[PET-MAD-S 1.6 (machine-learned potential)] tetragonal As4CuHf2 [P-4m2]: K0 = 108 GPa
[PET-OMat-S (machine-learned potential)] monoclinic CaCu2SSe3Si [Cm]: K0 = 52 GPa
[MEAM (force field)] monoclinic Ni7Pt5 [P2]: K0 = 224 GPa
[MACE-MPA-0 (machine-learned potential)] Fe3As [Pm-3n]: K0 = 193 GPa